Calculated properties

[PET-OMAD-S (machine-learned potential)] AsCs2PSr2 (P4mm, No. 99): polycrystalline shear modulus in the Voigt-Reuss-Hill approximation = 8.32 GPa, Hill Young's modulus EH = 21.82 GPa, C11 = 36.77 GPa, C12 = 6.41 GPa, C13 = 13.24 GPa, C33 = 33.99 GPa